First-principles data

| Crystal | Symmetry | System | Method | Remark | Result | measured |
|---|---|---|---|---|---|---|
| (11-23)-oriented O3TiV surface | R3c, No. 161 | - | r²SCAN+U | - | surface formation energy 1.6 J/m² | - |
| SrCa2CdO4 | Cmmm | - | r2SCAN | - | crystallographic density Dx 4.97 g/cc; E_compound − E_competing phases 32 meV atom⁻¹ | - |
| (0 1 0)-oriented Bi2K4Zn surface | C2221, No. 20 | - | r²SCAN+rVV10 | - | surface formation energy 0.3 J/m² | - |
| GeLi2S4Sn | Cm, No. 8 | - | r2SCAN | - | electron density-of-states effective mass 1.22 m_0; hole density-of-states effective mass 2.93 m_0; smallest splitting between the lowest and next conduction bands near the conduction band minimum 0.46 eV; electron effective mass in the lightest direction 0.30 m_0; m*e along the heaviest axis 1.48 m_0; abs(Ec↑ − Ec↓) 0.00 eV | - |
| murdochite-type MnNi6O8 | - | - | r²SCAN+U | - | lowest zone-centre optical mode frequency 155 cm^-1 | - |
| AlN2Sc3 | P63/mmc, No. 194 | temperature: 300, mass of: Sc, mass: 178.5 | Boltzmann equation in r²SCAN, with Sc's mass set to 178.5 | without scattering by electrons; metallic, and in good metals electrons carry most of the heat; the lattice part leaves out scattering by electrons, so may be too high | r2SCAN Boltzmann-transport lattice thermal conductivity κ_lat at 300 K, averaged over x, y and z, with the mass of one element artificially changed 7.12 W m⁻¹ K⁻¹; largest eigenvalue of κ_lat (r2SCAN, phonon BTE, T = 300 K, one element's mass altered) 8.59 W m⁻¹ K⁻¹; minimum over directions of the lattice thermal conductivity κl at 300 K from r2SCAN Boltzmann transport with mass substitution on one element 4.17 W m⁻¹ K⁻¹; ratio of maximum to minimum directional lattice thermal conductivity at 300 K from the Boltzmann transport equation with r2SCAN and an altered atomic mass for one element 2.06; mean phonon thermal conductivity of the isotopically pure crystal at 300 K from the Boltzmann transport equation in r2SCAN, with the mass of one element altered 7.12 W m⁻¹ K⁻¹; a-axis lattice thermal conductivity κ_lat at 300 K with mass substitution on one element (r2SCAN, phonon BTE) 8.59 W m⁻¹ K⁻¹ | - |
| skutterudite Sn3Ir2S3 | R-3 | - | r²SCAN's bands fitted to HSE06's (with spin-orbit coupling) | - | HSE06 band gap of the underlying bands, including spin–orbit coupling 1.34 eV | - |
| tungstenite (tungsten disulfide) | P63/mmc, No. 194 | carriers: both | a thermal average over PBEsol's bands (fitted to HSE06's) | - | hole conductivity effective mass (HSE06 bands) 0.639 m_0 | - |
| BaCuLaSe3 | Pnma, No. 62 | - | r²SCAN+rVV10 | - | compression modulus 46 GPa | - |
| SrCu2Si2 | I4/mmm | (102) surface | r2SCAN | - | WF 3.2 eV | - |
| Y2CrSbO7 | Imma | (001) surface | r2SCAN | - | valence band maximum below the vacuum level 3.1 eV | - |
| CdInSbTe | R3m, No. 160 | - | r²SCAN+rVV10 | - | κph,a (300 K, r2SCAN BTE) 5.54 W m⁻¹ K⁻¹; BTE-calculated b-direction phonon thermal conductivity κph at 300 K in r2SCAN 5.54 W m⁻¹ K⁻¹; c-axis lattice thermal conductivity at 300 K from the Boltzmann transport equation with r2SCAN 5.27 W m⁻¹ K⁻¹; phonon mean free path at 50% cumulative lattice thermal conductivity at 300 K (BTE, r2SCAN) 111.9 nm; r2SCAN-BTE orientationally averaged lattice thermal conductivity at 300 K in the isotopically pure limit 5.51 W m⁻¹ K⁻¹; τ_4ph⁻¹/τ_tot⁻¹ for heat-carrying modes (r2SCAN-BTE, T = 300 K) 25.0 % | - |
| N4SnSr4 | P-1, No. 2 | - | DD-r²SCANH with spin-orbit coupling | - | offset of the lowest direct gap above the band gap computed with DD-r²SCANH 0.10 eV | - |
| Br6CuErLi2 | C2, No. 5 | - | HSEsol | - | E_f -1.6 eV atom⁻¹ | - |
| Co4Fe3Si | I4/mmm, No. 139 | - | r2SCAN | - | largest atom-resolved magnetic moment 3.13 μ_B; μ_0M_s 2.04 T; unsigned degree of spin polarisation at EF 27 %; energy change from FM to the most stable non-FM ordering 201 meV per magnetic atom | - |
| Li3O12Ta4 | P1, No. 1 | - | HSE06 | - | calculated band gap 1.7 eV | - |
| Ni4Ga3Si | R3 | (11-20) surface, no spin | r2SCAN | - | surface formation energy 1.6 J/m² | - |
| KNb5Te8 | C2/m, No. 12 | - | r²SCAN+rVV10, from the optical spectrum | - | free-carrier plasma frequency ωp 1.52 eV | - |
| O7Si2V2 | Fd-3m, No. 227 | - | r2SCAN | - | G 178 GPa; Young's modulus 441 GPa | - |
| Ca2HfO4 | Pbca, No. 61 | - | PBE0 | - | calculated band gap 6.8 eV | - |
| HfZr7 | P-6m2 | (21-31) surface | r2SCAN | - | surface formation energy 1.9 J/m² | - |
| rubidium hexahydroxostannate | R-3, No. 148 | - | HSE06 | - | calculated band gap 5.7 eV | - |
| beta-vanadium(V) oxide | - | - | Boltzmann equation in r²SCAN+D4 | - | relative coherence contribution to the lattice thermal conductivity at 300 K (BTE, r2SCAN) 8.00 %; average κL at 300 K (BTE, r2SCAN) 6.44 W m⁻¹ K⁻¹; average frequency-normalised phonon broadening at 300 K from r2SCAN including dispersion interactions 2.5 %; κ_lat along the lowest-conductivity axis (T = 300 K, BTE, r²SCAN) 1.86 W m⁻¹ K⁻¹; lattice thermal conductivity anisotropy κ_max/κ_min at 300 K (dispersion-corrected r2SCAN) 5.95 | V2O5 (Pmmn): thermal conductivity 4.4 W/(m K) (298 K) |
| AgMg2GaSe4 | I-42m | - | r2SCAN | - | G 18 GPa; Young's modulus 48 GPa | - |
| FeRh2Se4 | C2/m, No. 12 | - | r2SCAN | - | compression modulus 80 GPa | - |
| (1 1 1)-oriented anti-bixbyite magnesium nitride surface | - | - | r2SCAN | - | surface formation energy 1.2 J/m² | - |
| Hg5Pb | Pmmn, No. 59 | - | r²SCAN+rVV10 | - | G 3 GPa; Young's modulus 10 GPa | - |
| AlO3Si | P-31m, No. 162 | - | r²SCAN+rVV10 | - | E_f -3.0 eV atom⁻¹ | - |
| L21 Co2FeGe | - | - | r2SCAN | - | crystallographic density Dx 8.83 g/cc; E_compound − E_competing phases -23 meV atom⁻¹; cohesive energy (E_coh) 4.69 eV atom⁻¹; electronic density of states at the Fermi level N(EF) 0.15 per eV per atom | - |
| Nd4Cu2O7 | C2/m | (101) surface | r²SCAN+U | 4f levels left out | valence band maximum below the vacuum level 5.0 eV | - |
| inverse spinel magnesium orthostannate | Imma, No. 74 | - | fully quasi-harmonic phonons in HSE06 (with r²SCAN's k-mesh correction) | - | αV/3 (300 K, full QHA, HSE06) 7.2 10⁻⁶/K | - |
| BaNiO5Pr2 | Immm, No. 71 | - | r²SCAN+U | - | G 60 GPa; Young's modulus 155 GPa | - |